Simulation summary

r²SCAN run on InAl3As4 (space group No. 215), In-site Sn (Sn_{In}), an ordered alloy finished: nearest-neighbour Sn–As distance, charge state 0 = 2.67 angstrom, off-center displacement of Sn (charge state 0) = 0.01 angstrom
RPBE//r2SCAN+rVV10 run on initially bare ZrN(100), after adsorbing 14.3 S per nm², reaction H2S(g) → S(surface) + H2(g), 0.84 nm² cell (remark: not checked against measurements; a rebuilt layer, which a real surface needn't reach; its electronic state is in doubt; the slab may be too thin) finished: average ΔE of reaction over the coverage range from zero to the present coverage = -0.45 eV
r2SCAN on r2SCAN+rVV10 geometries run on hydroxylated cubic bixbyite Y2O3(111) (3.1 bridging OH/nm²), surface Y atom (bonded to 5 O, and to O of the adsorbate; 1.5 Å below the adsorbate-free surface's top heavy atom) beside reacted HCOOH (split into CHO2 (on Y) and H (on O)), coverage 0.52 per nm² (remark: other products may be lower) finished: Y Bader charge (ground state) = 2.22 e, atoms-in-molecules (AIM) charge on Y with the core vacancy present and its charge counted = 2.52 e
LC-ωPBE-D3(BJ)/SMD//B3LYP-D4 run on cleavage of the Y–O bond by aqueous F⁻ in the YCl2(H2O)-OY(OH)2(H2O) cluster model of Y2O3, 3 further explicit waters, etchant at 1 mol/L, a path on which the metal first binds the new group (remark: this method missed its lab check; includes the metal's uptake of water; the metal may hold too few waters; forms with a further bridge, which can be much lower, were left out) finished: ΔG of the intermediate vs. separated reactants (bond intact, new ligand other than H2O on the metal, 25 °C) = -106.0 kJ/mol, free energy of the second transition state (Y–O bond breaking and hydrogen transfer) with respect to the isolated reactants at 25 °C = -55.0 kJ/mol, G_rel of the product complex (25 °C, reference: infinitely separated reactants) = -69.2 kJ/mol
ωB97M-V/SMD//B3LYP-D4 run on Si–O scission (cluster: Si(OSiH3)(CH3)2-OSiH3, model for: low-k OSG, etchant: aq. H2PO4⁻), 3 further explicit waters, etchant at 1 mol/L, associative path (remark: this method missed its lab check; no saddle was found, so a constrained structure stands in for it) finished: E_el(TS1, Si-O formation) − E_el(separated reactants) = 4.2 kJ/mol
rev-vdW-DF2//r2SCAN+rVV10 run on SiMe3(NHSiMe3) adsorbed on bare rutile TiO2(110), coverage 0.87 per nm², intact (remark: not checked against measurements; depends on the slab's thickness) finished: adsorption energy, negative when adsorption is favourable = -1.09 eV
HSE06 run on YAG (Y3Al5O12) (space group Ia-3d), Br on O's site (remark: a lower state may be missing; the carriers may be the host's own; a charge may not be stable; the host's gap may be too narrow; this method missed its lab check) finished: (3+/2+) defect level above the top of the valence band = 0.52 eV, (3+/2+) defect level below the bottom of the conduction band = 5.76 eV
PBEsol on HSE06 geometries run on disilicon dinitride oxide (space group No. 36), P-P pair (P_{Si}–P_{Si}), charge -1, spin 1/2, about C1 symmetry (remark: this charge is never the stable one) finished: total spin population on the N atoms = 0.14 electrons, total spin population on the O atoms = 0.15 electrons, total spin population on the P atoms = 0.64 electrons, total spin population on the Si atoms = 0.06 electrons
HSE06-D3(BJ)//r2SCAN+rVV10 run on hydroxyl-covered α-Al2O3(0001) surface bearing 15.3 bridging OH groups nm⁻², reaction O-H* + NiCp2 → O-Ni(C5H5)* + CpH (first ligand exchange), 1.37 nm² cell (remark: r2SCAN+rVV10 missed its lab check on barriers) finished: ΔE‡ (from the adsorbed state) = 1.79 eV, transition-state energy relative to the separated reactants = 0.96 eV, reverse activation energy from an intermediate = 1.28 eV, effective energy barrier including the desorption step (largest climb from any state to any later state) = 1.79 eV
rev-vdW-DF2 run on bare Ir(111), band of the antisymmetric Ge-H stretch of GeH3 bonded to Ir (one mode per cell) at the reacting site after the step GeH4 → GeH3* + H*, 1.0 nm² cell (remark: the product may have lower forms) finished: mean length of the bonds involved in the stretch = 1.546 angstrom
r2SCAN+rVV10 run on HF-covered hexagonal La2O3(0001) (7.5 HF per nm², starting from the bare surface), 1.20 nm² cell (remark: a rebuilt layer, which a real surface needn't reach; from a provisional projection) finished: mean ICOHP of the intact La–O back bonds before modification, for surface La bonded to 1 F of the added atoms = -3.35 eV, avg. ICOHP (La–O back bonds, intact), after modification, surface La bound to 1 added F = -3.30 eV
LAK on r2SCAN geometries run on amorphous indium-gallium oxide (1:1 In:Ga), O atom (bonded to 2 In and 2 Ga at 1.89 to 2.22 Å), defect-free, quenched sample 7 (remark: such values missed their lab check; a learned potential made the glass) finished: NQCC C_Q for ¹⁷O = -1.67 MHz